PBEsol gives a (100)-oriented surface of GeMoSi (space group I4mm) (6.5 Å thick film) a density of states within about 0.2 eV of the Fermi level of 0.770 states/eV per atom.